Simulation summary

According to HISS, a V_N–2H complex near the Al2O3/GaN(0001) interface (1.5 Å into the GaN from interface 1, the Ga face, (0001), of GaN against Al2O3) (remark: one site in one model; an unsure charge correction; not checked against measurements) has a −ΔE for the capture of 2 free H atoms, with q = -3 before and after capture of 4.73 eV.